At the LAK on r²SCAN geometries level, an In atom (bonded to 6 O; 3.82 Å from the defect) at an O vacancy holding two H (charge +2; as one H on metal and a hydroxyl; the missing O was bonded to 1 In and 2 Zn; nearest metals Zn at 1.9 Å, Zn at 2.0 Å, In at 2.2 Å, Zn at 2.7 Å and Zn at 3.1 Å) in non-crystalline In–Ga–Zn oxide with [In]:[Ga]:[Zn] = 5:1:6 (remark: such values missed their lab check, which had only other elements; a learned potential made the glass) shows a quadrupole coupling C_Q of ¹¹⁵In of 106 MHz.
At the HSE06 on r²SCAN geometries level, an In atom (bonded to 5 O; 2.63 Å from the defect) at interstitial H (charge +1; as a hydroxyl; nearest metals Zn at 2.3 Å, In at 2.4 Å, In at 2.4 Å, In at 2.6 Å and In at 3.7 Å) in amorphous In-Zn mixed oxide with a molar In-to-Zn ratio of 5:1 (remark: such values missed their lab check, which had only other elements; a learned potential made the glass) shows a quadrupole coupling C_Q of ¹¹⁵In of 180 MHz.
At the HSE06 on r²SCAN geometries level, an In atom (bonded to 6 O; 2.53 Å from the defect) at an O vacancy (charge +2; the missing O was bonded to 2 In and 1 Ga; nearest metals Ga at 1.3 Å, In at 2.4 Å, In at 2.5 Å, Zn at 2.9 Å and In at 3.3 Å) in non-crystalline In–Ga–Zn oxide with [In]:[Ga]:[Zn] = 10:1:1 (remark: such values missed their lab check, which had only other elements; a learned potential made the glass; includes a lasting rearrangement of the glass) shows a quadrupole coupling C_Q of ¹¹⁵In of 79 MHz.
According to LAK on r²SCAN geometries, an In atom (neighbours O at 2.10, 2.16, 2.16, 2.45 and 2.47 Å; H at 1.83 Å; nearest metal Zn at 3.03 Å; 1.83 Å from the defect) at an O vacancy holding two H (charge 0; as two H on metals; the missing O was bonded to 4 In; nearest metals In at 2.2 Å, In at 2.3 Å, In at 2.4 Å, In at 2.8 Å and Zn at 3.0 Å) in non-crystalline In–Ga–Zn oxide with [In]:[Ga]:[Zn] = 2:1:3 (remark: such values missed their lab check, which had only other elements; a learned potential made the glass) has a quadrupole coupling C_Q of ¹¹⁵In of 217 MHz and a field-gradient asymmetry η of 0.75.
According to LAK on r²SCAN geometries, an In atom (bonded to 5 O; 2.03 Å from the defect) at an O vacancy (charge +2; the missing O was bonded to 3 In and 1 Ga; nearest metals In at 2.0 Å, In at 2.0 Å, Ga at 2.2 Å, In at 2.6 Å and Ga at 3.7 Å) in amorphous In-Ga mixed oxide with a molar In-to-Ga ratio of 3:1 (remark: such values missed their lab check, which had only other elements; a learned potential made the glass) has a quadrupole coupling C_Q of ¹¹⁵In of -169 MHz.
According to HSE06 on r²SCAN geometries, an In atom (bonded to 6 O; 3.75 Å from the defect) at interstitial H (charge -1; as H on metal; nearest metals In at 1.9 Å, In at 2.7 Å, In at 2.9 Å, In at 3.1 Å and In at 3.2 Å) in amorphous In2O3 (remark: such values missed their lab check, which had only other elements; a learned potential made the glass; usually not the lowest form at this charge) has a quadrupole coupling C_Q of ¹¹⁵In of 133 MHz.
At the LAK on r²SCAN geometries level, an In atom (bonded to 6 O; to 7 O without the defect; 2.37 Å from the defect) at an O vacancy (charge +2; the missing O was bonded to 2 In and 2 Ga; nearest metals Ga at 2.3 Å, Ga at 2.3 Å, In at 2.4 Å, In at 2.4 Å and In at 3.6 Å) in amorphous In-Ga mixed oxide with a molar In-to-Ga ratio of 2:1 (remark: such values missed their lab check, which had only other elements; a learned potential made the glass) shows a quadrupole coupling C_Q of ¹¹⁵In of 206 MHz.
According to LAK on r²SCAN geometries, an In atom (bonded to 5 O; 3.89 Å from the defect) at an O vacancy holding one H (charge +1; as H on metal; the missing O was bonded to 1 In and 2 Ga; nearest metals Ga at 2.0 Å, In at 2.1 Å, Ga at 2.2 Å, Ga at 3.1 Å and In at 3.6 Å) in amorphous In-Ga-Zn oxide (In:Ga:Zn = 1:4:1) (remark: such values missed their lab check, which had only other elements; a learned potential made the glass) has a quadrupole coupling C_Q of ¹¹⁵In of -189 MHz.
At the LAK on r²SCAN geometries level, an In atom (with a share of the trapped electrons; neighbours O at 2.07, 2.17, 2.32 and 2.45 Å; nearest metal Ga at 2.96 Å; 1.64 Å from the defect) at an O vacancy (charge 0; the missing O was bonded to 3 In and 1 Ga; nearest metals In at 1.6 Å, In at 2.0 Å, Ga at 2.4 Å, In at 2.4 Å and In at 3.7 Å) in amorphous In-Ga mixed oxide with a molar In-to-Ga ratio of 1:1 (remark: such values missed their lab check, which had only other elements; a learned potential made the glass; the sign means little, as η is near 1) shows a quadrupole coupling C_Q of ¹¹⁵In of -315 MHz and a field-gradient asymmetry η of 0.94.
At the LAK on r²SCAN geometries level, an In atom (bonded to 5 O; 3.80 Å from the defect) at an O vacancy with one H 3.5 Å away (charge -1; as H on metal; the missing O was bonded to 1 In and 3 Zn; the metals nearest to the vacant site are Zn at 1.5 Å, Zn at 2.0 Å, Zn at 2.1 Å, In at 2.1 Å and In at 3.5 Å) in amorphous In-Zn mixed oxide with a molar In-to-Zn ratio of 1:3 (remark: such values missed their lab check, which had only other elements; a learned potential made the glass; it may ionize in a larger cell; metals trap two of the electrons, and in HSE06 such forms are almost never as stable as charge +1) shows a quadrupole coupling C_Q of ¹¹⁵In of 227 MHz.
At the r²SCAN with semicore states level, an In atom (bonded to 6 O at 2.01 to 2.37 Å) in amorphous In-Ga-Zn oxide (In:Ga:Zn = 2:3:1) (defect-free, quenched sample 6) (remark: such values missed their lab check, which had only other elements; a learned potential made the glass) shows a quadrupole coupling C_Q of ¹¹⁵In of -334 MHz.
According to r2SCAN, an In atom (bonded to 6 O; 3.79 Å from the defect) at interstitial H (charge -1; as H on metal; nearest metals Zn at 1.6 Å, In at 1.9 Å, Ga at 2.8 Å, In at 2.9 Å and Ga at 3.0 Å) in non-crystalline In–Ga–Zn oxide with [In]:[Ga]:[Zn] = 4:1:1 (remark: such values missed their lab check, which had only other elements; a learned potential made the glass; usually not the lowest form at this charge; includes a lasting rearrangement of the glass) has a quadrupole coupling C_Q of ¹¹⁵In of -223 MHz and a field-gradient asymmetry η of 0.84.
At the LAK on r²SCAN geometries level, an In atom (bonded to 6 O at 2.16 to 2.26 Å) in non-crystalline In–Ga–Zn oxide with [In]:[Ga]:[Zn] = 3:1:1 (defect-free, quenched sample 6) (remark: such values missed their lab check, which had only other elements; a learned potential made the glass; the sign means little, as η is near 1) shows a quadrupole coupling C_Q of ¹¹⁵In of -96 MHz.
According to LAK on r²SCAN geometries, an In atom (bonded to 6 O at 2.07 to 2.33 Å) in amorphous In-Ga mixed oxide with a molar In-to-Ga ratio of 1:5 (defect-free, quenched sample 4) (remark: such values missed their lab check, which had only other elements; a learned potential made the glass; the sign means little, as η is near 1) has a quadrupole coupling C_Q of ¹¹⁵In of 189 MHz.
According to r2SCAN, an In atom (bonded to 6 O; 3.71 Å from the defect) at interstitial H (charge -1; as H on metal; nearest metals Zn at 1.7 Å, In at 1.9 Å, Zn at 2.9 Å, Zn at 3.3 Å and Zn at 3.4 Å) in amorphous In-Zn mixed oxide with a molar In-to-Zn ratio of 1:1 (remark: such values missed their lab check, which had only other elements; a learned potential made the glass; usually not the lowest form at this charge; includes a lasting rearrangement of the glass) has a quadrupole coupling C_Q of ¹¹⁵In of 72 MHz and a field-gradient asymmetry η of 0.65.
According to r2SCAN, an In atom (with a share of the trapped electrons; neighbours O at 2.16, 2.19, 2.24 and 2.24 Å; nearest metal In at 3.16 Å; 1.96 Å from the defect) at an O vacancy holding one H (charge -1; as H on metal; the missing O was bonded to 3 In and 1 Zn; nearest metals In at 2.0 Å, In at 2.0 Å, Zn at 2.3 Å, In at 2.7 Å and Zn at 3.2 Å) in non-crystalline In–Ga–Zn oxide with [In]:[Ga]:[Zn] = 4:2:3 (remark: such values missed their lab check, which had only other elements; a learned potential made the glass; it may ionize in a larger cell; metals trap two of the electrons, and in HSE06 such forms are almost never as stable as charge +1) has a quadrupole coupling C_Q of ¹¹⁵In of 278 MHz and a field-gradient asymmetry η of 0.32.
According to r²SCAN with semicore states, an In atom (bonded to 6 O at 2.07 to 2.29 Å) in amorphous In-Ga-Zn oxide (In:Ga:Zn = 5:1:3) (defect-free, quenched sample 5) (remark: such values missed their lab check, which had only other elements; a learned potential made the glass) has a quadrupole coupling C_Q of ¹¹⁵In of -232 MHz.
At the r2SCAN level, an In atom (bonded to 6 O; 4.00 Å from the defect) at interstitial H (charge +1; as a hydroxyl; nearest metals Zn at 2.4 Å, In at 2.5 Å, In at 2.6 Å, In at 2.7 Å and Zn at 2.8 Å) in amorphous In-Zn mixed oxide with a molar In-to-Zn ratio of 2:1 (remark: such values missed their lab check, which had only other elements; a learned potential made the glass) shows a quadrupole coupling C_Q of ¹¹⁵In of 141 MHz and a field-gradient asymmetry η of 0.54.
According to LAK on r²SCAN geometries, an In atom (bonded to 5 O; 3.13 Å from the defect) at interstitial H (charge +1; as a hydroxyl; nearest metals In at 2.5 Å, In at 2.5 Å, In at 2.6 Å, In at 3.1 Å and Ga at 3.3 Å) in non-crystalline In–Ga–Zn oxide with [In]:[Ga]:[Zn] = 3:2:1 (remark: such values missed their lab check, which had only other elements; a learned potential made the glass) has a quadrupole coupling C_Q of ¹¹⁵In of -128 MHz.
According to r2SCAN, an In atom (bonded to 5 O; 2.57 Å from the defect) at interstitial H (charge +1; as a hydroxyl; nearest metals In at 2.5 Å, In at 2.5 Å, In at 2.6 Å, In at 2.7 Å and In at 3.5 Å) in amorphous In-Zn mixed oxide with a molar In-to-Zn ratio of 1:2 (remark: such values missed their lab check, which had only other elements; a learned potential made the glass; includes a lasting rearrangement of the glass; the sign means little, as η is near 1) has a quadrupole coupling C_Q of ¹¹⁵In of -197 MHz and a field-gradient asymmetry η of 0.98.
According to r²SCAN with semicore states, an In atom (bonded to 6 O at 2.15 to 2.28 Å) in amorphous In-Ga mixed oxide with a molar In-to-Ga ratio of 1:2 (defect-free, quenched sample 4) (remark: such values missed their lab check, which had only other elements; a learned potential made the glass) has a quadrupole coupling C_Q of ¹¹⁵In of -116 MHz.
According to HSE06 on r²SCAN geometries, an In atom (bonded to 5 O; 3.38 Å from the defect) at an O vacancy (charge +2; the missing O was bonded to 3 In; nearest metals In at 2.3 Å, In at 2.4 Å, In at 2.5 Å, Zn at 3.2 Å and In at 3.4 Å) in amorphous In-Ga-Zn oxide (In:Ga:Zn = 2:1:2) (remark: such values missed their lab check, which had only other elements; a learned potential made the glass; includes a lasting rearrangement of the glass) has a quadrupole coupling C_Q of ¹¹⁵In of -306 MHz.
At the HSE06 on r²SCAN geometries level, an In atom (bonded to 5 O; 2.68 Å from the defect) at an O vacancy holding two H (charge 0; as one H on metal and a hydroxyl; the missing O was bonded to 3 In; nearest metals In at 2.0 Å, In at 2.2 Å, In at 2.3 Å, Zn at 3.0 Å and In at 3.2 Å) in non-crystalline InGaZnO4 (remark: such values missed their lab check, which had only other elements; a learned potential made the glass; includes a lasting rearrangement of the glass) shows a quadrupole coupling C_Q of ¹¹⁵In of 431 MHz.